| compound | symmetry | case | functional | result |
|---|---|---|---|---|
| orthorhombic Ag8In5Ni | Amm2 | (001) biaxial strain, ε = -0.5% | r²SCAN | density of states within about 0.4 eV of the Fermi level 0.324 states/eV per atom; energy relative to the unstrained cell 0.365 meV/atom; mean in-plane stress, positive in tension -0.677 GPa |
| trigonal BiNb2Te3 | P-3m1 | - | rev-vdW-DF2 | density of states within about 0.4 eV of the Fermi level 0.864 states/eV per atom |
| trigonal Se8SnTa2V | P3m1 | -3% [11-20] uniaxial strain | r²SCAN | density of states within about 0.4 eV of the Fermi level 0.408 states/eV per atom; spin polarisation near the Fermi level 29.71 %; largest spin moment on one atom 1.403 μB |
| trigonal Ba3FeMn2O9 | P3m1 | (0001) biaxial strain, ε = -0.75% | r²SCAN | density of states within about 0.4 eV of the Fermi level 0.444 states/eV per atom; spin polarisation near the Fermi level 30.63 %; largest spin moment on one atom 3.534 μB; energy relative to the unstrained cell 1.702 meV/atom; mean in-plane stress, positive in tension -2.625 GPa |
| trigonal Ba3FeO9Sn2 | P-3m1 | at a pressure of 2.5 GPa | PBEsol+SOC | density of states within about 0.4 eV of the Fermi level 0.159 states/eV per atom; largest orbital moment on one atom, in size 0.013 μB |
| La4ZnCd2HgSi4 | C2 | - | r²SCAN | density of states within about 0.4 eV of the Fermi level 0.545 states/eV per atom |
| rhombohedral Cd4CeLa3Pd8 | R-3m | - | PBEsol | density of states within about 0.4 eV of the Fermi level 1.280 states/eV per atom |
| orthorhombic ordered ZrSe0.5S0.5 | Ama2 | - | PBEsol | density of states within about 0.4 eV of the Fermi level 0.607 states/eV per atom; energy relative to the Imma order -9.288 meV/atom |